formula & system & functional & remark & transition-state level on the energy profile, with the gas-phase reactant as zero [eV] \\
\hline
conversion of adsorbed HCHO to adsorbed CH₂ plus adsorbed oxygen on Ru(0001) covered beforehand by 2.9 TMM per nm² & 1.02 nm² cell, tmm: trimethylenemethane & r²SCAN+rVV10//rev-vdW-DF2 & the same calculation in rev-vdW-DF2 missed its lab check on clean surfaces' barriers; any barrier to entering the layer is left out & -0.15 \\
Al(CH₃)₃* → Al(CH₃)₂* + CH₃* on N(CH₃)₂-precovered Mo(321) (3.6 N(CH₃)₂/nm²) & in-plane cell area 1.11 nm² & rev-vdW-DF2 & this method missed its lab check on clean surfaces' barriers; the layer rearranges into a higher form than its reference, and a lower one may exist & -0.58 \\